Computed values

Q: What does rev-vdW-DF2 give for the surface reaction CH<sub>2</sub>NCH_ads → CH<sub>2</sub>N_ads + CH_ads on tetragonal MoSi<sub>2</sub>(112), Si termination (remark: not checked against measurements; the surface itself rearranges)?
A: The energy of reaction with all species adsorbed separately is -0.59 eV.

Q: What does ωB97M(2)//PBE0-D3(BJ) give for the gas-phase reaction SeClI → SeCl + I (remark: spin-orbit coupling is treated only roughly)?
A: The BDE at 298 K is 155.9 kJ/mol.